First-principles data

bare W(110), N atom (bonded to 4 W of the surface) of reacted NO (split into N (on W) and O (on W)), coverage 0.88 per nm²
functional: RPBE ΔSCF on r²SCAN+rVV10 geometries
remark: its lab check passed, but had no case like this; other products may be lower
core-level N 1s binding energy (from the Fermi level, calibrated to one measured line): 396.74 eV

non-crystalline Al2O3 carrying 7.2 OH per nm² of surface, N atom (in NH2; bonded to 2 H, and to O of the surface; accepting an H bond from O) of reacted NH (turned into NH2 (with H from the slab, on O)), adsorbed at an areal density of 0.90/nm²
functional: HSE06 ΔSCF on r²SCAN+rVV10 geometries
remark: one small patch, and a learned potential made the glass; the surface is metastable, as it has a lower form; other products may be lower
core-level N 1s binding energy (from the vacuum level of the adsorbate-free surface, calibrated to one measured line): 406.01 eV

pristine (0001) facet of hexagonal-phase La2O3, N atom (in C6H18HfN3; bonded to 2 C and Hf; one of 2 alike) of the adsorbed product of the step Hf(NMe2)4 → Hf(NMe2)3* + NMe2*, adsorbed at an areal density of 0.83/nm²
functional: PBEsol ΔSCF on r²SCAN+rVV10 geometries
remark: its lab check passed, but had no case like this; the product may have lower forms; a little less sure, as it converged slowly
core-level N 1s binding energy (from the vacuum level of the adsorbate-free surface, calibrated to one measured line): 401.67 eV

β-Si3N4(0001) (6.0 NH2/nm², 6.0 NH/nm²), surface N atom (bonded to 2 Si, and to Hf of the adsorbate; 1.5 Å below the adsorbate-free surface's top heavy atom) beside the adsorbed product of the step N-H* + N-HfCl3* → (N)2HfCl2* + HCl (earlier: HfCl4 binds at N-H and loses Cl as HCl), adsorbed at an areal density of 0.67/nm²
functional: HSE06 ΔSCF on r²SCAN+rVV10 geometries
remark: its lab check passed, but had no case like this; the product may have lower forms
core-level N 1s binding energy (from the vacuum level of the adsorbate-free surface, calibrated to one measured line): 399.89 eV
core-level N 1s binding-energy shift (relative to the substrate's own line): -0.55 eV

uncovered (0001) face of ruthenium, N atom (bonded to 2 C and Hf, and to Ru of the surface; one of 3 alike) of intact adsorbed Hf(NMe2)4, adsorbed at an areal density of 0.99/nm²
functional: RPBE ΔSCF on r²SCAN+rVV10 geometries
remark: its lab check passed, but had no case like this
core-level N 1s binding energy (from the Fermi level, calibrated to one measured line): 398.70 eV

uncovered (111) face of aluminum, N atom (bonded to 2 H and C, and to Al of the surface) of intact adsorbed aniline, adsorbed at an areal density of 0.91/nm²
functional: r²SCAN ΔSCF on r²SCAN+rVV10 geometries
remark: its lab check passed, but had no case like this
core-level N 1s binding energy (from the Fermi level, calibrated to one measured line): 400.88 eV

bare CoSi2(111), ending in a Si-Co-Si trilayer, N atom (bonded to 2 C and Si, and to Si of the surface; one of 2 alike) of intact adsorbed SiMe2(NMe2)2, coverage 0.91 per nm²
functional: RPBE ΔSCF on r²SCAN+rVV10 geometries
remark: its lab check passed, but had no case like this
core-level N 1s binding energy (from the Fermi level, calibrated to one measured line): 400.08 eV

AlN(0001) with three NH2 and one NH3 per four outermost Al atoms, one on each, surface N atom (bonded to H and Al, and to C of the adsorbate; accepting 2 H bonds from N, donating an H bond to N; level with the adsorbate-free surface's top heavy atom; one of 2 alike) beside reacted hexafluorobutadiene (split into C4HF5 (with H from the slab, on N) and F (with no bond to the surface)), adsorbed at an areal density of 1.00/nm²
functional: HSE06 ΔSCF on r²SCAN+rVV10 geometries
remark: its lab check passed, but had no case like this; the slab has an unscreened polarization field; the slab's own field lowers the top's lines by roughly 0.55 eV against the substrate's; other products may be lower
core-level N 1s binding energy (from the vacuum level of the adsorbate-free surface, calibrated to one measured line): 401.83 eV
core-level N 1s binding-energy shift (relative to the substrate's own line): 1.07 eV

dried amorphous SiO2, with strained, exposed Si and 1.4 free OH per nm², N atom (in C9H24N3Zr; bonded to 2 C and Zr; N-C 1.44 to 1.45 Å, N-Zr 2.04 Å) of reacted Zr(NEtMe)4 (split into C9H24N3Zr (on O and Si) and C3H8N (on Si)), coverage 0.69 per nm²
functional: r²SCAN ΔSCF on r²SCAN+rVV10 geometries
remark: its lab check passed, but had no case like this; one small patch, and a learned potential made the glass; the surface is metastable, as it has a lower form; other products may be lower
core-level N 1s binding energy (from the vacuum level of the adsorbate-free surface, calibrated to one measured line): 402.90 eV

O-covered Mo(110) (0.50 ML, threefold sites, 2×1), N atom (in NH2; bonded to 2 H, and to 2 Mo of the surface) of the adsorbed product of the step NH3 → NH2* + H* (NH3 dissociates at a bond to H), adsorbed at an areal density of 0.89/nm²
functional: r²SCAN ΔSCF on r²SCAN+rVV10 geometries
remark: the product may have lower forms
core-level N 1s binding energy (from the Fermi level, calibrated to one measured line): 397.98 eV

gaseous tetrakis(dimethylamido)titanium (Ti(NMe2)4), N atom (bonded to 2 C and Ti; one of 4 alike), single molecule in vacuum
functional: r²SCAN ΔSCF on r²SCAN+rVV10 geometries
core-level N 1s binding energy (from the vacuum level, calibrated to one measured line): 402.84 eV
core-level N 1s binding-energy shift (relative to N bonded to 3 H in gaseous NH3): -2.68 eV
initial-state part of the N 1s shift (relative to N bonded to 3 H in gaseous NH3): -0.29 eV
final-state (screening) part of the N 1s shift (relative to N bonded to 3 H in gaseous NH3): -2.39 eV

bare TiN(100), surface N atom (bonded to 5 Ti, and to Hf of the adsorbate; 0.2 Å above the adsorbate-free surface's top heavy atom) beside intact adsorbed HfBr4, coverage 0.86 per nm²
functional: PBEsol ΔSCF on r²SCAN+rVV10 geometries
remark: its lab check passed, but had no case like this
core-level N 1s binding energy (from the Fermi level, calibrated to one measured line): 397.87 eV
core-level N 1s binding-energy shift (relative to the substrate's own line): 0.44 eV

TiSi2(001) (Strukturbericht C54, clean surface), N atom (bonded to 3 C, and to Ti of the surface) of intact adsorbed NMe3, adsorbed at an areal density of 0.64/nm²
functional: r²SCAN ΔSCF on r²SCAN+rVV10 geometries
remark: its lab check passed, but had no case like this; the thin slab distorts; the surface is metastable, as it has a lower form
core-level N 1s binding energy (from the Fermi level, calibrated to one measured line): 400.77 eV

amorphous HfO2 and amorphous SiO2 between TiN(001) electrodes with 1.7 more O per nm², N atom (bonded to 6 Ti at 2.09 to 2.13 Å; 3.0 Å from the defect's centre; 2.1 Å into the electrode from the electrode's outer plane against the amorphous HfO2) at O on N's site (4.2 Å into the electrode from the electrode's outer plane against the amorphous HfO2) in a stack
functional: r²SCAN ΔSCF
remark: atoms' shifts narrowly missed their lab check; one small model of the interface
core-level N 1s binding energy (from the Fermi level, calibrated to one measured line): 397.33 eV
core-level N 1s binding-energy shift (relative to the mean line inside the electrode without the defect): 0.15 eV

bare a-InGaZnO4 surface, N atom (bonded to 2 C and In, and to Zn of the surface) of intact adsorbed In(NMe2)3, adsorbed at an areal density of 0.86/nm²
functional: PBEsol ΔSCF on r²SCAN+rVV10 geometries
remark: its lab check passed, but had no case like this; one small patch, and a learned potential made the glass
core-level N 1s binding energy (from the vacuum level of the adsorbate-free surface, calibrated to one measured line): 404.49 eV

Si(100)-(2×1):H with H–Si–Si–H dimers, N atom (in N2, which has no bond to the surface; bonded to N; one of 2 alike) of reacted N2O (split into N2 (with no bond to the surface) and O (on Si)), adsorbed at an areal density of 0.85/nm²
functional: PBEsol ΔSCF on r²SCAN+rVV10 geometries
remark: other products may be lower; less sure, as electrons probably drifted into a level that the hole pulls down; a charge-transfer final state, so the main line may lie higher
core-level N 1s binding energy (from the vacuum level of the adsorbate-free surface, calibrated to one measured line): 405.86 eV